Q: What does r2SCAN+D3(BJ) give for a sheet of ZrSeHI (two monolayers in the same orientation, selenium above hydrogen) (remark: doubtful)?
A: The electron affinity is 2.63 eV.